First-principles data

P63/mmc NiSb(10-11) on R3m RbIO3(11-20); r2SCAN+rVV10 (remark: this method failed a lab check: work of separation); separation work: 0.721 J m-2
Pbcn Mo2C(101) on R-3m Ba2NF(0001); r2SCAN+rVV10 (remark: this method failed a lab check: work of separation); separation work: 1.22 J m-2
Sr<sub>2</sub>Sn(001) [Pnma] on a Ba<sub>3</sub>As<sub>2</sub>O<sub>8</sub>(01-12) [R-3m] substrate; r2SCAN+rVV10; separation work: 0.787 J m-2; shortest interatomic distance across the interface: 2.45 Å; interface dipole potential step ΔV: 1.03 eV
Al(111) [Fm-3m] on a RbTbSe<sub>2</sub>(0001) [R-3m] substrate; r2SCAN+rVV10 (remark: this method failed a lab check: work of separation); separation work: 0.266 J m-2
Au(110) [Fm-3m]/CaAgP(10-10) [P-62m] interface; r2SCAN+rVV10 with HSE06 band edges (remark: this method failed a lab check: a barrier's change between two metals on one substrate); n-type Schottky barrier height: 0.322 eV; p-type Schottky barrier height: -0.180 eV
Mg(OH)<sub>2</sub>/HfNI bilayer; HSE06 with r2SCAN's spin-orbit shift; computed energy gap of HfNI: 1.37 eV; computed energy gap of Mg(OH)<sub>2</sub>: 4.69 eV
TiSi<sub>2</sub>(010) [Fddd] on a Cu<sub>2</sub>GeTe<sub>3</sub>(010) [Imm2] substrate; r2SCAN+rVV10; separation work: 1.49 J m-2; shortest interatomic distance across the interface: 2.25 Å; interfacial contact potential: -0.262 eV
P-3m1 CaMg2As2(10-11) on Pnnm InS(010); r2SCAN+rVV10 with HSE06 band edges; VBO (CaMg<sub>2</sub>As<sub>2</sub> − InS): 0.664 eV; CBO (CaMg<sub>2</sub>As<sub>2</sub> − InS): 0.619 eV
C<sub>3</sub>Fe<sub>2</sub>Y<sub>2</sub> [C2/m]; r2SCAN; density: 5.86 g/cm^3; E<sub>compound</sub> − E<sub>competing</sub> phases: 103 meV/atom; crystal binding energy relative to isolated atoms: 6.00 eV/atom; electronic density of states at the Fermi level N(E<sub>F</sub>): 0.40 per eV per atom
NiPr<sub>3</sub>Te [P2<sub>1</sub>/m]; r2SCAN; rigidity modulus: 22 GPa; Young modulus: 58 GPa
HfW on an a-HfO<sub>2</sub> substrate; r2SCAN (remark: a learned potential made the glass); vacuum work function of the electrode cleaved from the insulator: 3.56 eV; rigid work of separation: 3.55 J m-2
HfS<sub>2</sub>(0001) [P-3m1] on a Ge(111) [Fd-3m] substrate; r2SCAN+rVV10; separation work: 0.555 J m-2; shortest interatomic distance across the interface: 2.62 Å; interface dipole potential step ΔV: 0.613 eV
I4/mcm Mo5Ge3(100) on I4/mcm Fe2B(001); r2SCAN+rVV10; separation work: 2.68 J m-2; shortest interatomic distance across the interface: 2.14 Å; interfacial contact potential: -1.35 eV
I4/mmm ZrAl3(001) on Fd-3m ZnGa2O4(100); r2SCAN+rVV10 with HSE06 band edges (remark: this method failed a lab check: a barrier's change between two metals on one substrate); n-type Schottky barrier height: 0.618 eV; p-type Schottky barrier height: 3.80 eV
AuBr(001) [P4<sub>2</sub>/ncm] on a GaAs(110) [F-43m] substrate; r2SCAN+rVV10; separation work: 0.184 J m-2; shortest interatomic distance across the interface: 3.41 Å; interface dipole potential step ΔV: 0.0139 eV
Ba<sub>2</sub>ZrO<sub>4</sub>(110) [I4/mmm] deposited on Sb<sub>2</sub>S<sub>3</sub>(101) [Pnma]; r2SCAN+rVV10 with HSE06 band edges; VBO (Ba<sub>2</sub>ZrO<sub>4</sub> − Sb<sub>2</sub>S<sub>3</sub>): -0.790 eV; CBO (Ba<sub>2</sub>ZrO<sub>4</sub> − Sb<sub>2</sub>S<sub>3</sub>): 2.04 eV